Formula	Symmetry	Case	Functional	Remark	Result
Cd3ZnBa	I4mm	in the unit cell of BaZnIn3	HISS	without LO-TO splitting	top optical phonon 129 cm-1
fluorite-type Sn2Pt	-	under biaxial strain of -1% in the (111) plane	DFT (r2SCAN)	-	lowest optical phonon at the zone centre (negative if imaginary) 123.6 cm⁻¹
Sn2Ge3	R-3m	-	DFT (LDA)	-	volume 27 Å³/atom
Al3Cu3NbTa	P4mm	-	DFT (LDA)	-	energy of formation -0.1 eV/atom